HISS run on Mn2FeB2 (P4/mbm), (101) surface, 7.7 Å film (remark: doubtful: it includes the strain energy of another functional's geometry) finished: γ_surf = 2.54 J m⁻²
HISS run on SrN (C2/m), (001) surface, 6.6 Å film (remark: doubtful: it includes the strain energy of another functional's geometry) finished: γ_surf = 0.51 J m⁻²
MACE-MPA-0 (machine-learned potential) run on LaRuAsO (P4/nmm), (100) surface, 6.1 Å film finished: γ_surf = 1.29 J m⁻²
PBEsol run on Sn3Sb2As (110) (No. 139), 12.0 Å thick layer finished: γ_surf = 0.33 J m⁻²
r²SCAN+D3(BJ)-ATM+SOC run on Sc4TiSb5 (I4/mmm), (110) surface, 11.5 Å film (remark: doubtful: it includes the strain energy of another functional's geometry) finished: γ_surf = 0.70 J m⁻²
r2SCAN run on Pb4SSeTe2 (C2/m), (010) surface, 6.6 Å film finished: γ_surf = 0.52 J m⁻²
r²SCAN+SOC run on Au3Ag8 (100) (No. 12), 4.4 Å thick layer (remark: doubtful: it includes the strain energy of another functional's geometry) finished: γ_surf = 1.11 J m⁻²
PBEsol run on Nb2Rh (101) (No. 140), 10.0 Å thick layer finished: γ_surf = 2.64 J m⁻²
r2SCAN run on Rh3In (100) (No. 139), 5.9 Å thick layer finished: γ_surf = 2.00 J m⁻²
PET-MAD-S 1.6 (machine-learned potential) run on MgY3Ir2RhZn2 (010) (No. 38), 12.3 Å thick layer finished: γ_surf = 1.55 J m⁻²
optB88-vdW run on Sr2ZnO3 (001) (No. 15), 5.9 Å thick layer (remark: doubtful: it includes the strain energy of another functional's geometry) finished: γ_surf = 1.25 J m⁻²
optB88-vdW run on Ta5Ni8 (10-11) (No. 166), 4.1 Å thick layer (remark: doubtful: it includes the strain energy of another functional's geometry) finished: γ_surf = 2.79 J m⁻²